Simulation summary

Formula	Symmetry	Functional	Result
Na₂MnI₅	Cm	r²SCAN+U+rVV10	minimum manganese–iodine bond distance d_min 2.74 Å; minimum sodium–iodine bond distance d_min 3.07 Å
Ba₂Au₃In₂	C2/m	r2SCAN	minimum gold–indium bond distance d_min 2.75 Å; nearest-neighbour Au–Au distance 2.78 Å; minimum barium–gold bond distance d_min 3.33 Å
Ca₄PdAu₃	Pmm2	r2SCAN	minimum palladium–gold bond distance d_min 2.82 Å; nearest-neighbour Au–Au distance 2.86 Å; minimum calcium–palladium bond distance d_min 3.01 Å; minimum calcium–gold bond distance d_min 3.06 Å
Ta₆Nb₅Pt	Immm	r2SCAN	minimum tantalum–niobium bond distance d_min 2.80 Å; minimum tantalum–platinum bond distance d_min 2.84 Å